Simulation summary

La10Al5Br4 (I4/mcm) by r²SCAN+rVV10 → formation energy -0.95 eV atom⁻¹
magnesium cyanamide (MgCN2) (Pnma, No. 62) by DFT (r2SCAN) → electron effective mass m_e* along the c direction 0.38 mₑ, electron effective mass m_e* along the b direction 1.7 mₑ, electron effective mass along the a axis 42 mₑ